uncoated RuAl(110) substrate, ordered monolayer of the amine C18H39N (R-NH2 → RNH2*, R = octadecyl), 5.32 molecules/nm², 2 per cell
functional: rev-vdW-DF2
remark: this kind of calculation missed its lab check; r2SCAN+rVV10's magnetism here may be an artefact
monolayer thickness (from the uncoated surface's top atom to the molecules', not counting H): 23.0 Å